{"compound": "W2IrRu", "space_group": "Cmmm", "method": "HSE06 hybrid DFT", "calculated band gap [eV]": 0.00}
{"compound": "cubic AgInC4N4", "space_group": "P-43m", "method": "DFT (PBEsol)", "lowest optical phonon at the zone centre (negative if imaginary) [cm⁻¹]": 38.86, "mean electronic relative permittivity": 2.337, "long-wavelength refractive index (mean over directions)": 1.529, "birefringence (extraordinary less ordinary index)": 0.000}
{"compound": "cubic MgCd3S4", "space_group": "P-43m", "system": "-0.8% biaxial strain in the (001) plane", "method": "HSE06 hybrid DFT", "density [g/cm³]": 4.128, "mean distance to the nearest neighbour [Å]": 2.488, "shortest distance from Mg to its first shell of neighbours [Å]": 2.455, "longest distance from Mg to its first shell of neighbours [Å]": 2.455, "strain normal to the (001) plane [%]": 1.118}
{"compound": "rhombohedral Ca2AlBiO6", "space_group": "R3", "method": "r2SCAN+D3(BJ)-ATM", "mean electron effective mass [m_e]": 0.60}
{"compound": "rhombohedral HgHfCl6", "space_group": "R-3", "system": "+1.5% uniaxial strain along [0001]", "method": "PET-OMat-S (machine-learned potential)", "volume [Å³/atom]": 27.2}
{"compound": "orthorhombic Y3TaO7", "space_group": "C222_1", "method": "DFT (PBEsol)", "lowest optical phonon at the zone centre (negative if imaginary) [cm⁻¹]": 83.22, "mean electronic relative permittivity": 4.584, "long-wavelength refractive index (mean over directions)": 2.141}
{"compound": "wurtzite zinc telluride", "system": "+0.75% uniaxial strain along [11-20]", "method": "PET-OMat-S (machine-learned potential)", "energy relative to the unstrained cell [meV/atom]": 0.286, "uniaxial stress, positive in tension [GPa]": 0.409}
{"compound": "orthorhombic BaAg2SiSe2S2", "space_group": "Fmm2", "method": "optB88-vdW", "volume [Å³/atom]": 25.3}
{"compound": "rhombohedral In3AlAs3Sb", "space_group": "R3m", "method": "HISS", "calculated band gap [eV]": 0.41}
{"compound": "cubic Zr3SnH", "space_group": "Pm-3m", "method": "DFT (PBEsol)", "formation energy [eV/atom]": -0.54}
{"compound": "rhombohedral La4Ti3O12", "space_group": "R-3", "system": "+0.75% biaxial strain in the (0001) plane", "method": "DFT (PBEsol)", "static dielectric constant": 65.5}
{"compound": "orthorhombic InGaS2Se", "space_group": "Cmc2_1", "system": "-1.5% uniaxial strain along [010]", "method": "rVV10", "remark": "without LO-TO splitting", "highest zone-center phonon frequency [cm-1]": 353}
{"compound": "monoclinic Ba3IrO6", "space_group": "C2/m", "method": "HSE12s", "remark": "not the ground state", "net magnetic moment [μB/atom]": 0.30}
{"compound": "rhombohedral InSbGeTe4", "space_group": "R3m", "method": "vdW-DF2", "remark": "doubtful: the gap is so narrow that the bands may be crossed or inverted", "calculated band gap [eV]": 0.14}
{"compound": "Al2NP", "space_group": "P3m1", "method": "mBEEF", "formation energy [eV/atom]": -0.85}
{"compound": "hexagonal Ti4C2PSe", "space_group": "P-6m2", "method": "MACE-MPA-0 (machine-learned potential)", "formation energy [eV/atom]": -1.04}
{"compound": "hexagonal Ta2Ti2VN5", "space_group": "P-6m2", "method": "SCAN", "density of states within about 0.2 eV of the Fermi level [states/eV per atom]": 0.504}
{"compound": "tetragonal Ta3W2Co", "space_group": "P4/mmm", "method": "SOGGA", "volume [Å³/atom]": 15.6}
{"compound": "tetragonal zirconium monosulfide", "space_group": "P4/nmm", "system": "+1% biaxial strain in the (001) plane", "method": "DFT (PBEsol)", "density of states within about 0.2 eV of the Fermi level [states/eV per atom]": 0.654, "energy relative to the unstrained cell [meV/atom]": 3.540, "mean in-plane stress, positive in tension [GPa]": 3.165}
{"compound": "monoclinic CaNi3ZnAl", "space_group": "P2/m", "method": "PET-OMat-S (machine-learned potential)", "formation energy [eV/atom]": -0.37}
{"compound": "trigonal Mg2STe", "space_group": "P3m1", "method": "GAM", "calculated smallest direct gap [eV]": 1.597}
{"compound": "Li2TlGaTe4", "space_group": "I-4", "system": "+2% uniaxial strain along [001]", "method": "PBEsol+D3", "volume [Å³/atom]": 30.5}
{"compound": "orthorhombic Ca2ZnSi", "space_group": "Amm2", "method": "r2SCAN meta-GGA", "electron-phonon coupling constant λ": 0.241, "electrons' mean free path at 300 K [nm]": 8.956}
{"compound": "PtCu2", "space_group": "I4/mmm", "method": "r2SCAN+rVV10", "density of states within about 0.2 eV of the Fermi level [states/eV per atom]": 0.343, "mean Fermi velocity [10⁵ m/s]": 8.463}
{"compound": "ThSi2-type barium digermanide", "method": "r2SCAN-L", "formation energy [eV/atom]": -0.57}
{"compound": "tetragonal CsZn4BiAs2", "space_group": "P4/mmm", "system": "-1% uniaxial strain along [001]", "method": "PBEsol+SOC", "density of states within about 0.2 eV of the Fermi level [states/eV per atom]": 0.113}
{"compound": "triclinic CsK3H4O4", "space_group": "P1", "method": "DFT (PBEsol)", "calculated band gap [eV]": 3.68}
{"compound": "orthorhombic Y2MnV3Al4C2", "space_group": "Fmmm", "method": "DFT (PBEsol)", "remark": "not the ground state; without LO-TO splitting", "highest zone-center phonon frequency [cm-1]": 692}
{"compound": "orthorhombic HfSn2SiO8", "space_group": "Cmm2", "method": "DFT (PBEsol)", "transverse speed of sound in a polycrystal [km/s]": 3.940, "elastic Debye temperature [K]": 586.7}
{"compound": "rhombohedral Be3ZnS2Se2", "space_group": "R3m", "method": "WC", "remark": "doubtful: it includes the strain energy of another functional's geometry", "formation energy [eV/atom]": -0.87}
{"compound": "Al5NP4", "space_group": "I-4", "method": "RS-DDH", "calculated band gap [eV]": 2.30}
{"compound": "orthorhombic Pt2CuAl", "space_group": "Cmmm", "method": "GAM", "lowest optical phonon at the zone centre (negative if imaginary) [cm⁻¹]": -25.85}